Computed values

* Ca/Ta co-doped orthorhombic Pbcn HfO₂ with 3.12% Ca and 6.25% Ta on the cation sites, stress-free, one quasi-random Hf29Ta2CaO64 cell: r2SCAN (remark: not checked against measurements) energy difference from the polar Pca2_1 phase, E − E(Pca2_1) 16.3 meV per formula unit
* t-phase Hf₀.₅Zr₀.₅O₂ (P42/nmc) doped with 6.25% Sc (cation-site basis) and 3.12% H (anion-site basis), stress-free, one quasi-random Hf15Zr15Sc2O62H2 cell: PBEsol (remark: the same calculation in r2SCAN+rVV10 missed its lab check) energy difference from the polar Pca2_1 phase, E − E(Pca2_1) 45.9 meV per formula unit
* Li-doped monoclinic Hf₀.₅Zr₀.₅O₂ (P21/c) with Li on 6.25% of cation sites and charge-compensating vacancies on 4.69% of O sites, stress-free, one quasi-random Hf15Zr15Li2O61 cell: r2SCAN+rVV10 (remark: not checked against measurements; the polar phase is strongly distorted) energy difference from the polar Pca2_1 phase, E − E(Pca2_1) -30.3 meV per formula unit
* tetragonal (P42/nmc) Hf₀.₅Zr₀.₅O₂ co-doped with 6.25 at.% Al and 6.25 at.% P (cation basis), stress-free, one quasi-random Hf14Zr14Al2P2O64 cell: PBEsol (remark: the same calculation in r2SCAN+rVV10 missed its lab check; the tetragonal cell is distorted, and is tetragonal only on average) energy difference from the polar Pca2_1 phase, E − E(Pca2_1) -93.3 meV per formula unit
* Hf₀.₅Zr₀.₅O₂:Al,F (antipolar Pbca, Al = 6.25% of cations, F = 3.12% of anions), stress-free, one quasi-random Hf15Zr15Al2O62F2 cell: r2SCAN (remark: not checked against measurements) energy difference from the polar Pca2_1 phase, E − E(Pca2_1) 6.1 meV per formula unit
* tetragonal (P42/nmc) ZrO₂ co-doped with 3.12 at.% Ge and 3.12 at.% Sn (cation basis), stress-free, one quasi-random Zr30GeSnO64 cell: r2SCAN+rVV10 (remark: this method missed its lab check) energy difference from the polar Pca2_1 phase, E − E(Pca2_1) -2.3 meV per formula unit
* Li-doped monoclinic HfO₂ (P21/c) with Li on 6.25% of cation sites and charge-compensating vacancies on 4.69% of O sites, stress-free, one quasi-random Hf30Li2O61 cell: HSE06 on r2SCAN+rVV10 geometries (remark: not checked against measurements) energy difference from the polar Pca2_1 phase, E − E(Pca2_1) -62.9 meV per formula unit
* tetragonal (P42/nmc) HfO₂ co-doped with La on 3.12% and Y on 3.12% of the cation sites, with compensating vacancies on 1.56% of the O sites, stress-free, one quasi-random Hf30LaYO63 cell: r2SCAN (remark: the same calculation in r2SCAN+rVV10 missed its lab check; the tetragonal cell is distorted, and is tetragonal only on average) energy difference from the polar Pca2_1 phase, E − E(Pca2_1) 22.7 meV per formula unit
* (Ba, Mo) co-doped monoclinic HfO₂ (P21/c) with 3.12% Ba and 3.12% Mo on the cation sites, stress-free, one quasi-random Hf30BaMoO64 cell: r2SCAN (remark: not checked against measurements) energy difference from the polar Pca2_1 phase, E − E(Pca2_1) -44.9 meV per formula unit
* (Al, V) co-doped monoclinic HfO₂ (P21/c) with 6.25% Al and 6.25% V on the cation sites, stress-free, one quasi-random Hf28Al2V2O64 cell: LDA (remark: not checked against measurements) energy difference from the polar Pca2_1 phase, E − E(Pca2_1) -43.8 meV per formula unit
* K-doped antipolar orthorhombic Pbca Hf₀.₅Zr₀.₅O₂ with 6.25% K on the cation sites and 4.69% charge-compensating O vacancies on the O sites, stress-free, one quasi-random Hf15Zr15K2O61 cell: PBEsol (remark: not checked against measurements; a more distorted form of the stress-free polar phase is lower) energy difference from the polar Pca2_1 phase, E − E(Pca2_1) -24.7 meV per formula unit
* magnesium and tungsten co-doped Hf₀.₅Zr₀.₅O₂, antipolar orthorhombic phase (Pbca), at 3.12% and 3.12% of cation sites, respectively, stress-free, one quasi-random Hf15Zr15MgWO64 cell: r2SCAN+rVV10 (remark: not checked against measurements) energy difference from the polar Pca2_1 phase, E − E(Pca2_1) -16.1 meV per formula unit
* (Sr, Ta) co-doped monoclinic HfO₂ (P21/c) with 6.25% Sr and 12.5% Ta on the cation sites, stress-free, one quasi-random Hf26Ta4Sr2O64 cell: HSE06 on r2SCAN+rVV10 geometries (remark: not checked against measurements) energy difference from the polar Pca2_1 phase, E − E(Pca2_1) -77.0 meV per formula unit
* tetragonal (P42/nmc) Hf₀.₅Zr₀.₅O₂ co-doped with 3.12 at.% Ca and 6.25 at.% Ta (cation basis), stress-free, one quasi-random Zr15Hf14Ta2CaO64 cell: PBEsol (remark: the same calculation in r2SCAN+rVV10 missed its lab check; the tetragonal cell is distorted, and is tetragonal only on average) energy difference from the polar Pca2_1 phase, E − E(Pca2_1) 38.4 meV per formula unit
* Al/Mo co-doped orthorhombic Pbcn HfO₂ with 6.25% Al and 3.12% Mo on the cation sites, stress-free, one quasi-random Hf29Al2MoO64 cell: LDA (remark: not checked against measurements) energy difference from the polar Pca2_1 phase, E − E(Pca2_1) 80.9 meV per formula unit
* antipolar orthorhombic (Pbca) HfO2 with Ca on 6.25% of the cation sites and W on 6.25% of the cation sites, stress-free, one quasi-random Hf28Ca2W2O64 cell: HSE06 on r2SCAN+rVV10 geometries (remark: not checked against measurements) energy difference from the polar Pca2_1 phase, E − E(Pca2_1) -10.2 meV per formula unit
* (Sr, W) co-doped monoclinic ZrO₂ (P21/c) with 6.25% Sr and 6.25% W on the cation sites, stress-free, one quasi-random Zr28Sr2W2O64 cell: r2SCAN+rVV10 (remark: not checked against measurements) energy difference from the polar Pca2_1 phase, E − E(Pca2_1) -15.9 meV per formula unit
* tetragonal (P42/nmc) Hf0.5Zr0.5O2 with La on 6.25% of the cation sites and W on 3.12% of the cation sites, stress-free, one quasi-random Zr15Hf14La2WO64 cell: LDA (remark: the same calculation in r2SCAN+rVV10 missed its lab check) energy difference from the polar Pca2_1 phase, E − E(Pca2_1) 0.1 meV per formula unit
* (Sc, V) co-doped monoclinic HfO₂ (P21/c) with 3.12% Sc and 3.12% V on the cation sites, stress-free, one quasi-random Hf30ScVO64 cell: r2SCAN+rVV10 (remark: not checked against measurements) energy difference from the polar Pca2_1 phase, E − E(Pca2_1) -42.2 meV per formula unit
* HfO₂:La,H (antipolar Pbca, La = 6.25% of cations, H = 3.12% of anions), stress-free, one quasi-random Hf30La2O62H2 cell: HSE06 on r2SCAN+rVV10 geometries (remark: not checked against measurements) energy difference from the polar Pca2_1 phase, E − E(Pca2_1) -6.7 meV per formula unit
* non-polar orthorhombic (Pbcn) Hf0.5Zr0.5O2 with Sc on 3.12% of the cation sites and H on 1.56% of the anion sites, stress-free, one quasi-random Zr16Hf15ScO63H cell: PBEsol (remark: not checked against measurements) energy difference from the polar Pca2_1 phase, E − E(Pca2_1) 92.8 meV per formula unit
* tetragonal (P42/nmc) ZrO₂ co-doped with 12.5 at.% La and 6.25 at.% Mo (cation basis), stress-free, one quasi-random Zr26La4Mo2O64 cell: PBEsol (remark: the same calculation in r2SCAN+rVV10 missed its lab check; the tetragonal cell is distorted, and is tetragonal only on average) energy difference from the polar Pca2_1 phase, E − E(Pca2_1) -34.4 meV per formula unit
* tetragonal (P42/nmc) Hf0.5Zr0.5O2 with Sr on 3.12% of the cation sites, compensating vacancies on 1.56% of the O sites and uncompensated vacancies on 1.56% of the O sites, stress-free, one quasi-random Zr16Hf15SrO62 cell: HSE06 on r2SCAN+rVV10 geometries (remark: the same calculation in r2SCAN+rVV10 missed its lab check; the tetragonal cell is distorted, and is tetragonal only on average) energy difference from the polar Pca2_1 phase, E − E(Pca2_1) 22.2 meV per formula unit
* tetragonal (P42/nmc) ZrO2 with N on 3.12% of the anion sites and H on 3.12% of the anion sites, stress-free, Zr32O60N2H2 cell: PBEsol (remark: the same calculation in r2SCAN+rVV10 missed its lab check) energy difference from the polar Pca2_1 phase, E − E(Pca2_1) 18.3 meV per formula unit
* tetragonal (P42/nmc) Hf₀.₅Zr₀.₅O₂ co-doped with 12.5 at.% Al and 6.25 at.% W (cation basis), stress-free, one quasi-random Hf13Zr13Al4W2O64 cell: r2SCAN+rVV10 (remark: this method missed its lab check; the tetragonal cell is distorted, and is tetragonal only on average) energy difference from the polar Pca2_1 phase, E − E(Pca2_1) -49.6 meV per formula unit
* antipolar orthorhombic (Pbca) ZrO2 with Y on 6.25% of the cation sites and Mo on 3.12% of the cation sites, stress-free, one quasi-random Zr29Y2MoO64 cell: LDA (remark: not checked against measurements) energy difference from the polar Pca2_1 phase, E − E(Pca2_1) -13.4 meV per formula unit